crystal & space group & theory & result \\
\hline
Al9La2Ca & R-3m & r²SCAN & width of the photon-energy range with hyperbolic dispersion 0.00 eV; interband ε_2 averaged over 800–2500 nm 63 \\
antiperovskite Li3OBr & - & r²SCAN & slope of E_g versus pressure 23.2 meV/GPa; computed ∂E_g/∂(ln V) -1.24 eV; computed volume deformation potential of the minimum direct band gap -1.24 eV; B 53.3 GPa \\
AuPt2Ge4 & R-3m & r²SCAN & abs. cross section per particle volume (small sphere in water, 400–700 nm) 13 μm²/μm³; abs. cross section per particle volume (small sphere in water, 700–1350 nm) 3.8 μm²/μm³ \\
RhAgF6 & P21/c & r²SCAN & mean atoms-in-molecules (AIM) charge on Ag 1.25 e; mean atoms-in-molecules (AIM) charge on Rh 2.09 e; mean atoms-in-molecules (AIM) charge on F -0.56 e \\
Sn2In3GeTe6 & C2/m & r2SCAN+rVV10 & number of 4s electrons per germanium atom in filled states 1.9; centre of gravity of the occupied Ge 4s states with respect to the Fermi energy -7.47 eV; number of 4p electrons per germanium atom in filled states 2.1; number of 5s electrons per tellurium atom in filled states 1.7; centre of gravity of the occupied Te 5s states with respect to the Fermi energy -11.53 eV; number of 5p electrons per tellurium atom in filled states 4.2 \\
Hf4NiS8 & C2/m & r²SCAN & formation enthalpy -1.60 eV per atom \\
AlCrV4 & C2/m & r²SCAN & magnetic moment per atom 0.00 Bohr magnetons per atom \\
PtNiV & Imm2 & r²SCAN & ε_2^inter(0.5 eV) 38; ε_2^inter(0.75 eV) 36; ε_2^inter(1 eV) 35; ε_2^inter(1.25 eV) 34; ε_2^inter(1.5 eV) 36; ε_2^inter(2 eV) 41 \\
Nb4KO5F & P4/mmm & r²SCAN & reflectance trough wavelength 450 nm; reflectance at the dip 23 % \\
MoV2RbO8 & P-1 & HSE06 & computed E_g 1.35 eV \\
HgCeLaO2 & I4mm & r²SCAN & lightness (L*) 57; redness (a*) 8; b* (CIELAB color) 3; C* 8 \\
C14 Zn2Ti & - & r²SCAN & free-carrier plasma frequency 3.52 eV; square root of the mean-square Fermi velocity 3.86 ×10⁵ m/s; figure of merit ρ_0λ 16.3 ×10⁻¹⁶ Ω m²; lowest Drude plasma frequency 3.23 eV; max. plasma freq. 4.04 eV; product of resistivity and electron mean free path along the most favourable axis 11.9 ×10⁻¹⁶ Ω m² \\